Simulation summary

β-Si$_3$N$_4$, phosphorus–oxygen complex ($\mathrm{P_{Si}}$–$\mathrm{O_{i}}$), net spin moment: 1 μB for charge 0, 0 μB for charge -1 | r2SCAN (remark: it has rearranged away from the named sites; such values missed their lab check) | relaxation energy in charge state 0, from the equilibrium geometry of charge state -1: 0.74 eV | electron–phonon coupling strength (Huang–Rhys factor) in charge state 0, from the geometry of charge state -1: 9.9 | ħω_eff, charge state q = 0, along the 0/-1 configuration coordinate: 64 meV | relaxation energy in charge state -1, from the equilibrium geometry of charge state 0: 0.89 eV | electron–phonon coupling strength (Huang–Rhys factor) in charge state -1, from the geometry of charge state 0: 11 | ħω_eff, charge state q = -1, along the 0/-1 configuration coordinate: 73 meV
TiSi$_2$ (space group Fddd), unsupported 3.1-nm-thick nanosheet with (111) faces, made, a < b < c setting, 50 atomic planes, top and bottom Si-terminated and cleaved 0.28 Å above the next Si plane, at 300 K, [1$\bar{1}$0] transport direction, site-projected in atomic spheres | r2SCAN (remark: partly reconstructed from the ideal cut) | ballistic conductance projected onto layer 1 from the top (Si), normalised to the total: 1.2 % | ballistic conductance projected onto layer 2 from the top (Si), normalised to the total: 1.5 % | ballistic conductance projected onto layer 3 from the top (Si), normalised to the total: 1.1 % | ballistic conductance projected onto layer 4 from the top (Ti), normalised to the total: 6.5 % | ballistic conductance projected onto layer 5 from the top (Ti), normalised to the total: 6.1 % | ballistic conductance projected onto layer 6 from the top (Si), normalised to the total: 0.6 %
layered hexagonal (held flat) Al0.67Sc0.33N with Mg on 8.33% of the cation sites and Si on 8.33% of the cation sites, stress-free, one quasi-random Al24Sc16Si4Mg4N48 cell | r2SCAN+rVV10 (remark: not checked against measurements) | relative energy with respect to the wurtzite phase: 86.9 meV per formula unit
HCHO(ads) → CH$_2$(ads) + O(ads) on Ru(0001) with 1.3 nm⁻² of preadsorbed 1,5-cyclooctadiene, 1.59 nm² cell, cod: 1,5-cyclooctadiene | rev-vdW-DF2 | stretched C-O bond length in the TS geometry (bond breaking): 2.03 Å | TS imaginary mode frequency with a frozen slab (absolute value): 437 cm⁻¹ | net Bader charge of the adsorbate at the transition state: -0.91 e | change in forward activation energy on including zero-point energy: -0.08 eV